Calculated properties

Compound; Space group; Functional; Remark; Mixing energy relative to LaZn and LaHg in the Pm-3m structure [meV/atom]
La2ZnHg; Fm-3m; SCAN; doubtful: it includes the strain energy of another functional's geometry; 8.989